Task: estimate the PET-OMat-S (machine-learned potential) result for trigonal LaZn₂S₃ (P-3m1) (remark: doubtful: it relaxed to a cell whose proportions differ from the given one's by over 8%).
Answer: second-order elastic constant C11 33.71 GPa, second-order elastic constant C12 39.02 GPa, second-order elastic constant C13 30.55 GPa, second-order elastic constant C33 77.11 GPa and second-order elastic constant C44 -14.19 GPa

Q: What does GGA-PBEsol give for tetragonal In₂LaO₄I (P4/mmm) (remark: doubtful: the cell is unstable against strain in DFT)?
A: The second-order elastic constant C11 is 167.7 GPa, the second-order elastic constant C12 is 76.68 GPa, the second-order elastic constant C13 is 23.22 GPa, the second-order elastic constant C33 is 76.54 GPa and the second-order elastic constant C44 is -37.07 GPa.

Q: What does MACE-MPA-0 (machine-learned potential) give for trigonal ZrAl₂BaO₆ (P-3m1)?
A: The second-order elastic constant C11 is 62.14 GPa, the second-order elastic constant C12 is 193.5 GPa, the second-order elastic constant C13 is 122.6 GPa, the second-order elastic constant C33 is 307.9 GPa and the second-order elastic constant C44 is 76.84 GPa.

Task: estimate the GGA-PBEsol result for hexagonal Ta₂Hf₃Sc (P-62m) (remark: doubtful: the cell is unstable against strain in DFT).
Answer: second-order elastic constant C11 75.95 GPa, second-order elastic constant C12 193.3 GPa, second-order elastic constant C13 92.01 GPa, second-order elastic constant C33 215.7 GPa and second-order elastic constant C44 29.12 GPa

Q: What does HSE06 hybrid DFT give for hexagonal Sr₂Ge₃Al (P-6m2)?
A: The second-order elastic constant C11 is 62.88 GPa, the second-order elastic constant C12 is 80.95 GPa, the second-order elastic constant C13 is 16.13 GPa, the second-order elastic constant C33 is 71.66 GPa and the second-order elastic constant C44 is 33.16 GPa.

Task: estimate the PET-MAD-S 1.6 (machine-learned potential) result for La3Sn2Ga (P-3m1) (remark: doubtful: the cell is unstable against strain in DFT).
Answer: second-order elastic constant C11 67.81 GPa, second-order elastic constant C12 54.56 GPa, second-order elastic constant C13 28.13 GPa, second-order elastic constant C33 88.13 GPa and second-order elastic constant C44 2.36 GPa

Q: What does GGA-PBEsol give for tetragonal InNbSc (I4mm) (remark: doubtful: the cell is unstable against strain in DFT)?
A: The second-order elastic constant C11 is 70.66 GPa, the second-order elastic constant C12 is 158.0 GPa, the second-order elastic constant C13 is 97.24 GPa, the second-order elastic constant C33 is 102.9 GPa and the second-order elastic constant C44 is 95.98 GPa.

Q: What does PET-MAD-S 1.6 (machine-learned potential) give for tetragonal GaCaSr (P4/nmm)?
A: The second-order elastic constant C11 is 20.16 GPa, the second-order elastic constant C12 is 29.77 GPa, the second-order elastic constant C13 is 21.72 GPa, the second-order elastic constant C33 is 37.98 GPa and the second-order elastic constant C44 is 14.19 GPa.

Q: What does MACE-MPA-0 (machine-learned potential) give for cubic InAuMg₂ (Fm-3m)?
A: The second-order elastic constant C11 is 53.86 GPa, the second-order elastic constant C12 is 54.38 GPa and the second-order elastic constant C44 is 30.04 GPa.

Q: What does MACE-MPA-0 (machine-learned potential) give for tetragonal Ru₃WMo₄ (P4/mmm) (remark: doubtful: the cell is unstable against strain in DFT)?
A: The second-order elastic constant C11 is 203.0 GPa, the second-order elastic constant C12 is 328.3 GPa, the second-order elastic constant C13 is 208.3 GPa, the second-order elastic constant C33 is 320.4 GPa and the second-order elastic constant C44 is 61.82 GPa.

Q: What does GGA-PBEsol give for cubic ordered AlW₀.₅Mo₀.₅ (Fm-3m) (remark: doubtful: the cell is unstable against strain in DFT)?
A: The second-order elastic constant C11 is 112.0 GPa, the second-order elastic constant C12 is 232.6 GPa and the second-order elastic constant C44 is 125.6 GPa.

Task: estimate the GGA-PBEsol result for cubic AgNaK₂F₆ (Fm-3m) (remark: doubtful: the cell is unstable against strain in DFT).
Answer: second-order elastic constant C11 -16.46 GPa, second-order elastic constant C12 71.09 GPa and second-order elastic constant C44 12.03 GPa